DFT results

We ran r²SCAN on spinel ZnV₂S₄ and found that its atomic volume is 18.1 Å3/atom.